{"formula": "ScAl4GaN6", "sg": "P3m1", "xc": "PET-OMAD-S (machine-learned potential)", "bulk modulus [GPa]": 182}
{"formula": "CaHfLi2Sn4", "sg": "P4/mmm", "xc": "PET-OMAD-S (machine-learned potential)", "bulk modulus [GPa]": 56}
{"formula": "Mg3PSb", "sg": "Pmm2", "xc": "PET-OMAD-S (machine-learned potential)", "bulk modulus [GPa]": 44}
{"formula": "CaVAsO6", "sg": "Cm", "xc": "PET-OMat-S (machine-learned potential)", "bulk modulus [GPa]": 37}
{"formula": "HfGeZr2S8", "sg": "P-42m", "xc": "SevenNet-l3i5 (machine-learned potential)", "bulk modulus [GPa]": 92}
{"formula": "In3Al3P3Sb2As", "sg": "Amm2", "xc": "PET-MAD-S 1.6 (machine-learned potential)", "bulk modulus [GPa]": 59}
{"formula": "CdYPd", "sg": "P-62m", "xc": "PBEsol", "bulk modulus [GPa]": 93}
{"formula": "InCrO3", "sg": "R3c", "xc": "MACE-MPA-0 (machine-learned potential)", "bulk modulus [GPa]": 184}
{"formula": "Fe2Co2PdNi", "sg": "Cm", "xc": "EAM (force field)", "bulk modulus [GPa]": 155}
{"formula": "MgGeN2", "sg": "P3m1", "xc": "MACE-MPA-0 (machine-learned potential)", "bulk modulus [GPa]": 129}
{"formula": "NbCu", "sg": "P63/mmc", "xc": "PET-OMat-S (machine-learned potential)", "bulk modulus [GPa]": 146}
{"formula": "Rb2Cs2PI", "sg": "R-3m", "xc": "PET-MAD-S 1.6 (machine-learned potential)", "bulk modulus [GPa]": 8}
{"formula": "quartz-type GeO2", "measured": "bulk modulus = 34.3 GPa (quartz structure, isothermal, no pressure derivative given, static compression)", "xc": "LDA", "bulk modulus [GPa]": 47}
{"formula": "Pt7Ni", "sg": "P2/m", "xc": "MEAM (force field)", "bulk modulus [GPa]": 276}
{"formula": "Ag", "sg": "Fm-3m", "measured": "bulk modulus = 103.6 GPa", "xc": "WC", "bulk modulus [GPa]": 121}
{"formula": "AlCu2InO4", "sg": "C2/m", "xc": "MACE-MPA-0 (machine-learned potential)", "bulk modulus [GPa]": 141}
{"formula": "ordered Nb0.4Ta0.6C", "sg": "C2/m", "xc": "PET-MAD-S 1.6 (machine-learned potential)", "bulk modulus [GPa]": 238}
{"formula": "luzonite-type Ga0.75In0.25As", "xc": "PBEsol", "bulk modulus [GPa]": 63}
{"formula": "ordered PdGe0.5Si0.5", "sg": "P21/m", "xc": "PET-OMat-S (machine-learned potential)", "bulk modulus [GPa]": 133}
{"formula": "Cu6SnSb", "sg": "Pmm2", "xc": "PET-OMAD-S (machine-learned potential)", "bulk modulus [GPa]": 108}
{"formula": "SnCSi", "sg": "P3m1", "xc": "PET-MAD-S 1.6 (machine-learned potential)", "bulk modulus [GPa]": 108}
{"formula": "Mo2Ti2Si3Ge", "sg": "Pm", "xc": "PET-OMat-S (machine-learned potential)", "bulk modulus [GPa]": 151}
{"formula": "FeCoPd", "sg": "I4mm", "xc": "EAM (force field)", "bulk modulus [GPa]": 165}
{"formula": "AuMn2CoO4", "sg": "Pmmm", "xc": "MACE-MPA-0 (machine-learned potential)", "bulk modulus [GPa]": 140}